According to DD-PBE0, substitutional F on the O site in amorphous In-Ga-O (In:Ga = 1:1) (mean over sites, Fermi level at the conduction band minimum, against ½F2 and ½O2) (remark: a learned potential made the glass; not checked against measurements; some sites trap no further electrons) has a defect formation energy, q = +1 of -0.37 eV. According to optB88-vdW//rev-vdW-DF2, CH2OH* on Ru(10-15) with C5H5 preadsorbed at 1.8 nm⁻² (1.69 nm² cell) (remark: the same calculation in rev-vdW-DF2 missed its lab check on clean surfaces) has a reaction energy to form it from the gases CH4, H2O and H2 of 0.73 eV. At the rev-vdW-DF2 level, cyclo[CH(SiI)CHCHCHCH]* on NiSi(010), mixed Ni/Si termination, indexed with b < a < c (remark: this method missed its lab check) shows a formation energy referenced to gas-phase HI, SiH4, CH4 and H2 of 2.55 eV. According to optB88-vdW//rev-vdW-DF2, Al(CH3)I adsorbed on Al/Cu-terminated θ-CuAl2(101) (remark: the same calculation in rev-vdW-DF2 missed its lab check) has a ΔE_form (ref. Al(s), CH4(g), HI(g), H2(g)) of -1.57 eV.